DFT results

Task: estimate the r²SCAN result for ordered Hf₀.₅Zr₀.₅PdAuIn [#115].
Answer: R at λ = 450 nm 42 %, R at λ = 550 nm 44 %, R at λ = 633 nm 46 % and R at λ = 650 nm 48 %